Calculated properties

Calculations on the Cu-In compound CuIn2 (Fddd) with r2SCAN yield a hyperbolic bandwidth of 0.00 eV and an average imaginary part of the interband relative permittivity (800–2500 nm) of 66.